Simulation summary

RPBE//r2SCAN+rVV10 run on α-cristobalite SiO2(101) with a single-silanol density of 4.9 nm⁻², reaction Zr-O-H* + Zr(NMe2)4 → Zr-O-Zr(NMe2)3* + HNMe2 (next cycle's ligand exchange; following O-H* + ZrCl4 → O-ZrCl3* + HCl and then O-ZrCl3* + H2O → O-ZrCl2(OH)* + HCl and then O-ZrCl2(OH)* + H2O → O-ZrCl(OH)2* + HCl and then O-ZrCl(OH)2* + H2O → O-Zr(OH)3* + HCl; the grafted Zr is bonded to one O and one OH of the surface), 1.63 nm² cell (remark: not checked against measurements) finished: adsorption energy E_ads of the reactant (negative = exothermic) = 0.19 eV, net energy change from isolated reactants to isolated products = -0.45 eV, reaction energy at the best site found, after byproduct desorption and relative to the separated reactants = -0.61 eV, relative energy of the adsorbed product state before desorption (separated reactants = 0) = -0.68 eV, energy of desorption of the volatile reaction product = 0.24 eV
rev-vdW-DF2//r2SCAN+rVV10 run on clean Si(001)-(2×1), reaction Ge2H6(g) → Ge2H5* + H* (dissociative adsorption) at neighbouring atoms of two dimers in one row (bare Ge and bare Ge), 2.36 nm² cell (remark: not checked against measurements) finished: E_ads before reaction (negative = bound) = -0.67 eV
HSE06-D3(BJ)//r2SCAN+rVV10 run on Ge(111) with a single hydrogen atom chemisorbed on each first-layer germanium atom, etch step (*Ge)GeF3 + H2O(g) → *GeH + GeF3(OH)(g) (H2O breaking the last Ge-Ge back bond), 1.25 nm² cell (remark: not checked against measurements) finished: adsorption energy E_ads before reaction (negative = exothermic) = -0.27 eV, net energy change from isolated reactants to isolated products = 0.80 eV, relative energy of the adsorbed product state (separated reactants = 0) = 0.50 eV, E_des of the gaseous product = 0.30 eV
RPBE//r2SCAN+rVV10 run on bare α-Al2O3(0001), etch step Br2(g) → Br (on 1 Al) + Br (on 1 O), with the surface's O-Al formed (Br2 breaking its Br-Br bond), 1.37 nm² cell (remark: not checked against measurements) finished: adsorption energy E_ads before reaction (negative = exothermic) = -0.28 eV, reaction energy from separated reactants to product = 0.25 eV
HSE06-D3(BJ)//r2SCAN+rVV10 with a CCSD(T) cluster correction run on β-Si3N4(0001) substrate with reactive-site densities of 6.0 NH2/nm² and 6.0 NH/nm², reaction N-SiH2(NEt2)* + NH2 → N-SiH2(NH2)* + NEt2 (ligand's substitution by a radical; following N-H* + SiH2(NEt2)2 → N-SiH2(NEt2)* + HNEt2; the grafted Si is bonded to one NH of the surface), 1.50 nm² cell (remark: not checked against measurements; the surface has already gained unpaired spins) finished: E_ads before reaction (negative = bound) = -0.21 eV
RPBE//r2SCAN+rVV10 run on Br-terminated Si(100)-(2×1) (one Br per dimer atom), etch step (*Si)2SiBr2 + HF(g) → (*Si)SiBr2F + *SiH (HF breaking the Si-Si back bond; once the site has reacted with 1 Br2), 1.18 nm² cell (remark: not checked against measurements; includes the strain of a crowded layer; one ligand starts as a bridge to another atom) finished: adsorption energy E_ads before reaction (negative = exothermic) = -0.01 eV, reaction energy from separated reactants to product = -0.13 eV, E(product) − E(separated reactants) at the best site found = -0.97 eV
RPBE//r2SCAN+rVV10 run on bare (111) facet of bixbyite-structured In2O3, ligand transfer O* + SOBr2 → O-SOBr* + Br*, which hands Br to a top In atom (originally bonded to 5 O), 1.78 nm² cell (remark: not checked against measurements) finished: E_ads before reaction (negative = bound) = -0.01 eV, reaction energy from the separated reactants to the product = -0.18 eV
ωB97M-V//r2SCAN+rVV10 run on hydroxylated monoclinic HfO2(-111) with 2.3 singly coordinated (terminal) OH, 2.3 bridging OH and 2.3 H2O per nm², reaction O-H* + AlMe2(OiPr) → O-AlMe(OiPr)* + CH4 (first ligand exchange), 1.31 nm² cell (remark: not checked against measurements; other bonds change too) finished: E_ads before reaction (negative = bound) = -2.57 eV